Simulation summary

Task: estimate the r2SCAN+rVV10 result for TaFeGe (space group Pnma).
Answer: formation enthalpy -0.30 eV per atom